{"formula": "gaseous Ti(SiMe3)(OMe)3⁻", "case": "doublet, anion of: trimethoxo(trimethylsilyl)titanium", "xc": "ωB97X-D3(BJ)", "Hirshfeld charge on the Ti atom [e]": 0.39, "Hirshfeld charge on the trimethylsilyl ligand [e]": -0.39, "least positive Hirshfeld charge on one methoxo ligand [e]": -0.37, "most positive Hirshfeld charge on one methoxo ligand [e]": -0.32, "Hirshfeld spin population on the Ti atom": 0.89, "Hirshfeld spin population on the trimethylsilyl ligand": 0.04}